Computed values

At the RPBE level, magnesium diffusion along the (10$\bar{1}$2)[1$\bar{2}$10] symmetric tilt grain boundary in hexagonal close-packed ruthenium (remark: the same calculation in r2SCAN missed its lab check) shows an energy of substitutional Mg relative to the lowest-energy Mg configuration there of 0.00 eV, an energy of the Mg_Ru–V_Ru pair relative to the most stable Mg state there of 1.08 eV and an energy of interstitial or interstitialcy Mg above the most favourable Mg configuration there of 3.47 eV.
According to RPBE, Mg diffusion along the coincidence interface of Cu(111) with Si-terminated 3C-SiC(111) (matched at 13:9 surface cells, rotated by 13.9°, SiC strained by -1.4% and -1.4%) (remark: the same calculation in r2SCAN missed its lab check; an idealized interface) has an energy of substitutional Mg relative to the lowest-energy Mg configuration there of 0.00 eV and an energy of the Mg_Cu–V_Cu pair relative to the most stable Mg state there of 0.72 eV.